Simulation summary

With r2SCAN meta-GGA, we obtain for NaMgSb in F-43m a net magnetic moment μ of 0.00 μ_B/atom.
Calculations on Li₂CuP in Cmcm with HSE06 hybrid DFT yield a calculated bandgap of 0.59 eV.
With r²SCAN+rVV10, we obtain for BiSb₃Te₃ in R3m a density of 6.90 g/cm³, an energy relative to the most stable decomposition products of 11 meV atom⁻¹ and an energy of cohesion of 2.77 eV atom⁻¹.
Calculations on CsMnCl₄ in R-3 with r²SCAN+U yield a formation energy of -1.64 eV atom⁻¹.
Calculations on Rb₂MnCrO₄ in I-4 with DFT (PBE) yield a density of 4.06 g/cm³, an energy relative to the most stable decomposition products of 95 meV atom⁻¹ and an energy of cohesion of 4.45 eV atom⁻¹.
With r²SCAN+rVV10, we obtain for LiIrPtZn in I4/mmm a B0 of 171 GPa.
With r2SCAN meta-GGA, we obtain for MnB₄O₆N in I-4m2 a formation energy of -2.23 eV atom⁻¹.
With r2SCAN meta-GGA, we obtain for EuGa₂H₈ in P-1 a maximum magnetic moment on an individual atom of 6.73 μB, a magnetization of 0.66 T and an energetic preference for ferromagnetism over the lowest-lying alternative ordering of 2 meV per magnetic atom.
With HSE06 hybrid DFT, we obtain for Li₂PbGeS₄ in I-42m a V/N of 20.8 A^3/atom.
With HSE06 hybrid DFT, we obtain for Rb₂AgAuCl₄ in Fmmm a calculated minimum direct band gap of 4.30 eV.
Calculations on SrAs in P-62m with DFT (PBE) yield a V/N of 31.3 A^3/atom.
With r²SCAN+rVV10, we obtain for CsCaAu₃Bi₂ in P-3m1 a formation energy of -0.30 eV atom⁻¹.
Calculations on brucite-type Ni(OH)₂ with a test of r²SCAN+U+rVV10's magnetic order (no splitting calculated) yield a mean AM spin splitting at the HSE06 level of 0.000 eV.
With r2SCAN meta-GGA, we obtain for NbAl2 in Cmcm a net magnetic moment μ of 0.00 μ_B/atom.
Calculations on NiTe₂ in Pa-3 with r2SCAN meta-GGA yield a maximum magnetic moment on an individual atom of 0.84 μB, a magnetization of 0.00 T, a magnitude of the spin polarisation P at the Fermi energy of 0.0 % and an energetic preference for ferromagnetism over the lowest-lying alternative ordering of -31 meV per magnetic atom.
With r2SCAN meta-GGA, we obtain for ScPdSi in P-62m a B0 of 141 GPa.